Calculated properties

compound	case	functional	remark	result
bare TiN(100)	reaction Mo(C6H6)2 → C12H11Mo* + H* (by C-H scission, on the surface's metal atoms) at a full inhibitor layer of bis(dimethylamino)dimethylsilane (bound by SiMe2(NMe2)2 → SiC4H12N* + C2H6N*; 1.1 per nm²), less one molecule per cell,, 1.78 nm² cell, gas at 10 Pa	transition-state theory on rev-vdW-DF2//r²SCAN+rVV10	not checked against measurements; a structure isn't fully relaxed; its electronic state is in doubt; with estimated vibrations	log10 of the reactive sticking coefficient at 250 °C -11.5
bare WC(0001), ending in W	reaction MoCl5 → MoCl4* + Cl* at a full inhibitor layer of aniline (bound by aniline → C6H6N* + ½ H2; 3.4 per nm²), at a gas pressure of 10 Pa, in a 0.88 nm² simulation cell	transition-state theory on rev-vdW-DF2//r²SCAN+rVV10	not checked against measurements; each molecule is taken to wait as the bound ion; from a constrained structure, not a true saddle; the top may be a constrained point on the way into the layer; with estimated vibrations	log10 of the reactive sticking coefficient at 400 °C 0.0
gas-phase addition of NH3 to WO2Cl2 to form WO(NH2)(OH)Cl2	-	transition-state theory with Eckart tunneling on ωB97M-V//ωB97X-D3(BJ)	not checked against measurements; may be far slower at low pressure	log10(k_∞/k_coll) at 100 °C -14.0; log10(k_∞/k_coll) at 200 °C -12.1; log10(k_∞/k_coll) at 300 °C -10.8; log10(k_∞/k_coll) at 400 °C -9.8
W(110) (clean surface)	reaction MoOCl4 → MoOCl3* + Cl* at a full inhibitor layer of bis(dimethylamino)dimethylsilane (bound by SiMe2(NMe2)2 → SiC4H12N* + C2H6N*; 1.3 per nm²), at a gas pressure of 10 Pa, in a 1.48 nm² simulation cell	transition-state theory on rev-vdW-DF2//r²SCAN+rVV10	not checked against measurements; from a constrained structure, not a true saddle; with estimated vibrations	log10 of the reactive sticking coefficient at 400 °C 0.0